Calculated properties

amorphous In-Zn oxide (In:Zn = 1:1), O atom (neighbours In at 2.05 Å (which has 5 O), In at 2.09 Å (5 O), In at 2.21 Å (6 O)), defect-free, quenched sample 7, 1 eV broadening, energy scale calibrated to ZnO's measured peak
functional: r2SCAN with half a core hole
remark: such values missed their lab check; a learned potential made the glass
O K-edge absorption onset at a cross section of 0.25 Mb: 530.73 eV
intensity-weighted mean energy of the O K-edge absorption (528–548 eV): 538.26 eV
energy position of peak 1 of 4 in the O K-edge X-ray absorption near-edge structure: 533.6 eV
hν at the 2nd of 4 O K-edge absorption maxima: 536.6 eV
energy of the 3rd of 4 absorption maxima at the oxygen K edge: 538.5 eV
energy of the 4th of 4 peaks in the oxygen K-edge X-ray absorption spectrum: 545.1 eV

cleavage of Al(CH3)2Cl* into Al(CH3)2* and Cl* on NiAl(110) with Al/Ni termination and 7.5 preadsorbed Cl per nm², cell cross-section 0.94 nm^2
functional: rev-vdW-DF2
remark: this method missed its lab check on clean surfaces' barriers; no saddle was found on the path
maximum energy along the proposed reaction path, relative to the gas-phase reactant: 0.62 eV
change in peak energy of the proposed reaction pathway from the clean surface, both referenced to the gas phase: 1.57 eV

Si0.5Ge0.5(100)-(2×1), with one Cl on each dimer atom, etch step Cl2(g) → Cl (held as an anion, near the surface but with no covalent bond to it) + Cl (on its neighbour Si and a further Ge), with the surface's Si-Ge parted (the first reaction of Cl2 near the Si-Si back bond of (*Ge)(*Si)SiCl2; once the site has reacted with 1 Cl2), 1.22 nm^2 surface supercell
functional: rev-vdW-DF2//r2SCAN+rVV10
remark: r2SCAN+rVV10 missed its lab check on barriers; a higher saddle may lie on the way; another bond may react more easily; includes the strain of a crowded layer; one random arrangement of the alloy
activation energy Ea, referenced to the adsorbed state: 0.61 eV
ETS relative to the separated reactants: 0.42 eV
activation energy of the reverse reaction: 0.21 eV
overall activation barrier (maximum energy increase from any state to a subsequent one): 0.61 eV

gaseous BMe2(acac), name: (acetylacetonato)dimethylborane
functional: ωB97M-V//ωB97X-D3(BJ)
C(2p) character of the attached electron's orbital at the anion's equilibrium geometry: 66 %
O(2p) character of the attached electron's orbital at the anion's equilibrium geometry: 20 %
H(1s) character of the attached electron's orbital at the anion's equilibrium geometry: 9 %
fraction of the relaxed anion's excess-electron orbital outside the occupied free-atom shells: 4 %
r_rms of the extra electron's orbital in the relaxed anion: 2.0 angstrom

reaction Ru(EtCp)(dmpd)* → Ru(CH3C(CH2)CHC(CH2)CH2)(EtCp)* + H* on Ru(10-15) precovered with 5.9 NH per nm², 1.69 nm² cell, dmpd: 2,4-dimethylpentadienyl
functional: r2SCAN+rVV10//rev-vdW-DF2
remark: the same calculation in rev-vdW-DF2 missed its lab check on clean surfaces' barriers; the barrier may be far too high, as the path may not begin at the reactant's lowest pose; the layer rearranges into a higher form than its reference, and a lower one may exist; the search may have missed a lower arrangement of the layer
apparent activation energy relative to the gas-phase reactant: -1.04 eV

monoclinic HfO2, indium dopant on a hafnium site adjacent to an yttrium dopant on a hafnium site, charge -1, spin 1/2, about C1 symmetry, nucleus: Hf with 7 O at 2.06 to 2.16 Å, 2.1 Å from the atom with the most spin
functional: DD-PBE0 on HSE06 geometries
remark: this charge is never the stable one
∫(ρ↑ − ρ↓) dV over the atom's Voronoi cell: -0.017 electrons

GaP, magnesium dopant on a gallium site adjacent to hydrogen in an interstitial position, charge -1, spin 1/2, about Cs symmetry, nucleus: Ga with 4 P at 2.32 to 2.37 Å, 7.76 Å from the atom with the most spin
functional: DD-PBE0 on HSE06 geometries
remark: this charge is never the stable one
∫(ρ↑ − ρ↓) dV over the atom's Voronoi cell: 0.018 electrons

quartz (SiO2) (space group P3_221, trigonal), mercury dopant on a silicon site, charge +1, spin 3/2, about C1 symmetry, nucleus: Hg with 2 O at 1.93 to 1.98 Å, part of the defect, 2.49 Å from the atom with the most spin
functional: HSE06
remark: a lower, rearranged state exists; the ground state is unsure
∫(ρ↑ − ρ↓) dV over the atom's Voronoi cell: 0.088 electrons
s-orbital spin population in the atom's PAW sphere: -0.013 electrons
net p-electron spin within the atom's projector augmented-wave sphere: -0.008 electrons
integrated d spin density inside the atomic PAW sphere: 0.098 electrons

HfZrO4 (space group Pc, monoclinic), aluminum dopant on a hafnium site adjacent to hydrogen in an interstitial position, polar orthorhombic phase, Hf and Zr in alternate (001) planes, charge -1, spin 1/2, about C1 symmetry, nucleus: Zr with 7 O at 2.04 to 2.31 Å, 3.55 Å from the atom with the most spin
functional: r2SCAN on HSE06 geometries
remark: hardly checked against measurements for such a metal; this charge is never the stable one; much of the isotropic part may be the PAW potential's error; the isotropic part is numerically unsure by about 3 MHz; the orbital term is left out, and may be large; the isotropic part lacks core polarization; in a test radical the isotropic part was over 25% off the all-electron value
isotropic hyperfine parameter a for zirconium-91: -5.57 MHz

the gas-phase ligand exchange TaF5 + BBr3 → TaBrF4 + BBr2F
functional: PBE0-D3(BJ)//ωB97X-D3(BJ)
remark: not checked against measurements
ΔrH(298 K): -35.1 kJ mol⁻¹

1L SnGeSSe (SnS-type, top Ge/Se, bottom Sn/S), uniform switching path, fixed lattice constants
functional: r2SCAN
remark: not checked against measurements
barrier to polarisation reversal: 356.66 meV per 4-atom cell

hydrogen transfer to the surface (Si3H8* → SiH3SiH2SiH2* + H*) on Si-terminated C54-TiSi2(111) with an initial I adatom density of 5.9 nm⁻², cell cross-section 1.36 nm^2
functional: harmonic transition-state theory on r2SCAN+rVV10//rev-vdW-DF2
remark: the same calculation in rev-vdW-DF2 missed its lab check on clean surfaces' barriers; it may split as it lands; the layer has a lower arrangement that the search missed; the layer rearranges into a higher form than its reference, and a lower one may exist
log₁₀ of the forward rate constant kf (s⁻¹) at 200 °C: 4.8
log₁₀ of the forward rate constant kf (s⁻¹) at 300 °C: 5.9
log₁₀ of the forward rate constant kf (s⁻¹) at 400 °C: 6.6

amorphous In-Ga-Zn oxide (In:Ga:Zn = 5:1:6), O atom (bonded to 2 In and 1 Zn; to 2 In and 2 Zn without the defect; 2.73 Å from the defect) at an O vacancy with one H 2.5 Å away (charge -1; as H on metal; the missing O was bonded to 2 In and 2 Zn; the metals nearest to the vacant site are In at 1.6 Å, In at 1.9 Å, In at 2.5 Å, Zn at 2.5 Å and Zn at 2.8 Å)
functional: r2SCAN
remark: not checked against measurements; a learned potential made the glass; it may ionize in a larger cell; metals trap two of the electrons, and in HSE06 such forms are almost never as stable as charge +1; includes a lasting rearrangement of the glass; without the cell's charged background, about 0.2 eV higher per unit of positive charge; with the core hole its sign may differ
initial-state O 1s core-level shift (CLS) from the mean O binding energy in the defect-free film: -0.09 eV
initial-state chemical shift of the O 1s XPS binding energy from the same atom's defect-free value: 0.04 eV

amorphous mixed oxide of indium, gallium and zinc in the atomic proportions 3:1:1, O atom (bonded to 2 In, 1 Ga and 1 Zn; to 1 In, 1 Ga and 1 Zn without the defect; 2.96 Å from the defect) at an O vacancy holding two H (charge +2; as one H on metal and a hydroxyl; the missing O was bonded to 4 In; nearest metals In at 2.1 Å, In at 2.5 Å, In at 2.6 Å, In at 3.1 Å and In at 3.7 Å)
functional: r2SCAN
remark: such values missed their lab check; a learned potential made the glass; the sign means little, as η is near 1
C_Q(¹⁷O): -2.63 MHz
ηQ: 0.93

Nb, substitutional scandium dopant
functional: r2SCAN
remark: the same calculation in PBEsol missed its lab check
one third of the trace of the isotropic elastic dipole tensor, Tr(P)/3 (positive if the defect expands the lattice): 4.4 eV

protonolysis reaction Ti(OH)I3(g) + H2O(g) → Ti(OH)2I2(g) + HI(g)
functional: r2SCAN-D4//ωB97X-D3(BJ)
remark: the same calculation in ωB97M-V missed its lab check on transition metals' reaction enthalpies; a structure keeps a stray imaginary mode
ΔrH(298 K): 1.6 kJ mol⁻¹